formula	space group	system	functional	magnetic moment (per 1-atom cell, at 0% tensile strain) [μB]	magnetic moment (per 1-atom cell, at 1% tensile strain) [μB]	magnetic moment (per 1-atom cell, at 2.5% tensile strain) [μB]	magnetic moment (per 1-atom cell, at 5% tensile strain) [μB]	magnetic moment (per 1-atom cell, at 7.5% tensile strain) [μB]	magnetic moment (per 1-atom cell, at 10% tensile strain) [μB]
Ni	Fm-3m	[100] tensile deformation with full transverse and shear relaxation	GGA-PBEsol	0.62	0.62	0.62	0.63	0.63	0.63